DFT results

Q: What does mTASK give for the Ba1 In4 Sb2 (010) surface (C2/m) (12.7 Å film)?
A: The work function is 3.42 eV.